Computed values

| formula | system | method | isotropic hyperfine parameter A_iso of ¹⁴N [MHz] | dipolar hyperfine coupling T of ¹⁴N (A∥ = A_iso + 2T) [MHz] | quadrupolar coupling constant C_Q for nitrogen-14 [MHz] | η_Q | Voronoi spin population of the atom [electrons] | PAW-sphere s spin population of the atom [electrons] |
|---|---|---|---|---|---|---|---|---|
| beta-trisilicon tetranitride | carbon at an interstitial site, charge -1, spin 1/2, about Cs symmetry, nucleus: N with 3 Si at 1.73 to 1.74 Å, 3.47 Å from the atom with the most spin, mean of 2 alike | HSE06 | 2.58 | 0.31 | -2.27 | 0.11 | 0.006 | 0.001 |